Calculated properties

Q: What does r2SCAN give for the Ba2CaOsO6(111) surface (space group Fm-3m, No. 225) (terminated by half a layer of Ca over Ba)?
A: The work function is 1.85 eV.

Task: estimate the r²SCAN+rVV10 with HSE06 band edges result for a substitutional zirconium impurity at the yttrium site in Sr2YAlTe5 (space group Cmc21, No. 36) (remark: further charges may be stable).
Answer: transition level above valence band (+1/0) 1.17 eV and transition level below conduction band (+1/0) 0.60 eV

Task: estimate the r²SCAN with HSE06 band edges result for Ce on Zn's site in Mg2ZnO3 (space group Cmc21) (in the growth that favours it most) (remark: further charges may be stable).
Answer: formation energy with Fermi level at valence band top (charge +2) -3.28 eV and formation energy with Fermi level at valence band top (charge +1) -1.13 eV

Q: What does r2SCAN give for a substitutional chlorine impurity at the sulfur site neighboring a substitutional oxygen impurity at the sulfur site in 2H-tungsten disulfide (remark: at or just beyond a band edge in HSE06)?
A: The transition level above valence band (0/-1) is 1.22 eV.

Q: What does r2SCAN give for the B2 YAg(100) surface (terminated by Ag over Y)?
A: The work function is 3.99 eV.

Task: estimate the r2SCAN result for the (110) face of CdSO4 (cadmium sulfate) (space group Cmcm, No. 63) (terminated by half a layer of Cd over O).
Answer: filled surface states above valence top 0.21 eV and tensile surface stress averaged over directions -0.7 N/m

Q: What does r²SCAN with HSE06 band edges give for a missing oxygen atom in hexagonal delafossite YCuO2 (at the allowed chemical potentials that minimize its formation energy) (remark: further charges may be stable)?
A: The formation energy with Fermi level in mid gap is 3.96 eV.

Task: estimate the r²SCAN with HSE06 band edges result for substitutional fluorine in Si (silicon).
Answer: transition level above valence band (+1/0) 0.58 eV, transition level below conduction band (+1/0) 0.56 eV, transition level above valence band (0/-1) 1.07 eV and transition level below conduction band (0/-1) 0.07 eV

Task: estimate the HSE06 result for a substitutional strontium impurity at the silver site in AgCd2InS4 (space group I-42m, No. 121).
Answer: transition level above valence band (+1/0) 1.74 eV and transition level below conduction band (+1/0) 0.03 eV

Q: What does r²SCAN with HSE06 band edges give for antisite tin on the zinc sublattice in stannite-type silver zinc tin sulfide (at the allowed chemical potentials that minimize its formation energy)?
A: The formation energy with Fermi level at valence band top (charge +2) is -0.46 eV and the formation energy with Fermi level at valence band top (charge 0) is 0.94 eV.

Task: estimate the r²SCAN+U result for a random alloy of Gd0.125Ca0.875TiO3 (space group Pnma).
Answer: mixing energy -3.9 meV/atom, interaction parameter -0.180 eV per shared site, net spin moment 0.15 μB/atom, density 4.45 g/cm³ and volume above Vegard's law -0.2 %

Task: estimate the r2SCAN result for the La5Sn3(10-10) surface (space group P63/mcm, No. 193) (terminated by LaSn over La and, on the other side, terminated by La over La and Sn).
Answer: mean surface energy 0.82 J/m² and mean tensile surface stress averaged over directions 0.6 N/m

Task: estimate the r²SCAN+rVV10 with HSE06 band edges result for a missing potassium atom in antifluorite potassium hexachloroplatinate (space group Fm-3m, No. 225) (assuming phase equilibrium with the bulk decomposition products) (remark: further charges may be stable).
Answer: formation energy with Fermi level at valence band top (charge 0) 2.55 eV and formation energy with Fermi level at valence band top (charge -1) 3.44 eV

Q: What does r2SCAN give for a random substitutional alloy of Al0.746Ni0.254 (space group Fm-3m, No. 225)?
A: The formation energy is -0.24 eV per atom.

Task: estimate the HSE06 result for a missing oxygen atom neighboring hydrogen at an interstitial site in rutile titanium dioxide (remark: sensitive to the host's soft mode; v_O–H_i(+3) may not be converged).
Answer: metastable transition level above valence band (+3/+2) 3.01 eV and metastable transition level below conduction band (+3/+2) 0.37 eV

Task: estimate the HSE06 on a learned potential's paths result for Mg migration by the vacancy mechanism in Mg3N2 (space group Ia-3) (charge: 2, path: the easiest).
Answer: migration barrier 0.86 eV